Compound  Symmetry  Theory  Result
BeAg2SnTeS3  P1  hybrid DFT (HSE06)  density 5.049 g/cc; mean nearest-neighbour (NN) spacing 2.307 angstrom; cell parameter a 5.798 angstrom; cell parameter along the b axis 6.031 angstrom; unit cell dimension c 6.653 angstrom; mean S NN distance 2.108 angstrom
CaMgSn₂O₆  #146  hybrid DFT (HSE06)  density 5.392 g/cc; mean nearest-neighbour (NN) spacing 2.070 angstrom; cell parameter a 5.399 angstrom; unit cell dimension c 14.56 angstrom; average distance between Ca and its 6 nearest neighbours 2.357 angstrom; average distance between Mg and its 6 nearest neighbours 2.159 angstrom